Compound & Space group & Method & Result \\
\hline
Cd1 Mg1 Np2 O8 & Cmmm & r²SCAN+U & electrons per atom (filled shells, Cd 4d) 9.9; band centre from the valence band top (filled shells, Cd 4d) -6.39 eV; electrons per atom (filled shells, Np 6d) 1.6; band centre from the valence band top (filled shells, Np 6d) -3.41 eV; electrons per atom (filled shells, Np 5f) 3.6; band centre from the valence band top (filled shells, Np 5f) -1.54 eV \\
Na2SrNpBr8 & P2/m & r²SCAN+rVV10 & site moments (Np) 2.96 μB \\
NaTlZrCl6 & P-31c & r²SCAN+rVV10 & electron density of states mass 3.3 m_e; effective density of conduction states at 300 K 1.5e+20 per cm³; distance to the next conduction band 0.10 eV; hole mass 0.86 m_e; hole density of states mass 0.83 m_e; effective density of valence states at 300 K 1.9e+19 per cm³ \\
As1 O10 V3 & P-4m2 & r²SCAN+rVV10 & distance to the next valence band 0.86 eV \\
B1 S3 Y4 & Cmmm & DFT (r2SCAN) & plasma frequency 3.64 eV; rms Fermi velocity 6.66 ×10⁵ m/s; resistivity times mean free path 25.2 ×10⁻¹⁶ Ω m²; lowest plasma frequency 3.55 eV; highest plasma frequency 3.75 eV; resistivity times mean free path along best axis 23.7 ×10⁻¹⁶ Ω m² \\
At1 Cl4 Tl5 & C2/m & r²SCAN+rVV10 & hole mass (along b) 0.49 m_e; hole mass (along [10−1]) 0.57 m_e; hole mass (at 16° from [101]) 0.76 m_e \\
Fe3 Ir1 Pd12 & P4/mmm & DFT (r2SCAN) & volume 14.5 Å³ per atom \\
AgSc(SeO3)2 & Pnma & hybrid DFT (HSE06) & calculated least direct gap 5.32 eV; calculated band gap with spin-orbit coupling 5.13 eV \\
Ca1 Pt2 Si1 Sn1 & P4/nmm & DFT (r2SCAN) & wavelength (dip in reflectance) 400 nm; reflectance (dip in reflectance) 33 % \\
Hf1 Mo8 Zr3 & R3m & DFT (r2SCAN) & permittivity at 633 nm (ε1) 0.94; permittivity at 633 nm (ε2) 41 \\
Ru4Ga3B2 & P4/mmm & DFT (r2SCAN) & formation energy -0.32 eV per atom \\
Fe1 O8 S2 & C2/m & r²SCAN+U+rVV10 & mean electron effective mass 5.10 electron masses \\
Al1 Sb2 Y6 & P-62m & r²SCAN+rVV10 & resistivity times mean free path along worst axis 58.3 ×10⁻¹⁶ Ω m²; spin polarisation of current -3 % \\
Bi2 Li1 O6 Pd1 & R3 & DFT (r2SCAN) & energy above hull 59 meV/atom; cohesive energy 3.85 eV/atom; density 8.31 g/cm³; formation energy with spin-orbit coupling -1.025 eV/atom \\
Cd2 S1 Te1 & P-4m2 & r²SCAN+rVV10 & mean Bader charge (Cd) 0.77 e; mean Bader charge (Te) -0.61 e; mean Bader charge (S) -0.93 e \\
Cr1 Rh6 Sc1 & P4/mmm & DFT (r2SCAN) & resistivity times mean free path along worst axis 12.8 ×10⁻¹⁶ Ω m² \\
Cr8 Fe1 S16 Zn3 & R3m & DFT (r2SCAN) & net magnetic moment 0.50 μB per atom \\
Ca1 Ga6 Pd1 & P4/mmm & DFT (r2SCAN) & states at the Fermi level per eV per atom of its element (Ca 3d) 0.22; states at the Fermi level per eV per atom of its element (Pd 4d) 0.11; states at the Fermi level per eV per atom of its element (Ga 4s) 0.055; states at the Fermi level per eV per atom of its element (Ga 4p) 0.23 \\
Eu4OI6 & P63mc & r²SCAN+rVV10 shifted to the HSE06 gap & refractive index at long wavelengths 2.07; electronic permittivity 4.28; refractive index at 589 nm 2.14; birefringence at long wavelengths 0.020; birefringence at 589 nm 0.027; Abbe number 17 \\
Al6 Rh5 & Immm & DFT (r2SCAN) & width of hyperbolic range 0.00 eV; mean interband ε2 from 800 to 2500 nm 27 \\
ScNiB2 & Pnma & DFT (r2SCAN) & unscreened plasma energy of free electrons 3.43 eV; least unscreened plasma energy over polarisations 3.12 eV; lowest plasmon 19.34 eV; plasmonic quality −ε1/ε2 at 633 nm 0.42; sunlight absorbed by an opaque piece 41 %; daylight through a 10 nm film 30 % \\
Ag1 La4 Se1 Te2 & P2/m & r²SCAN+rVV10 & mean Bader basin volume (Ag) 37.0 Å³; mean Bader basin volume (La) 24.7 Å³; mean Bader basin volume (Te) 41.7 Å³; mean Bader basin volume (Se) 34.0 Å³ \\
Cu6 F11 Mg1 O1 & P1 & r²SCAN+U & energy above hull 97 meV/atom; density 4.63 g/cm³ \\
V2MoIn & P4/mmm & DFT (r2SCAN) & states at the Fermi level per eV per atom of its element (V 3d) 0.55; states at the Fermi level per eV per atom of its element (Mo 4d) 0.18; states at the Fermi level per eV per atom of its element (In 5s) 0.004; states at the Fermi level per eV per atom of its element (In 5p) 0.031 \\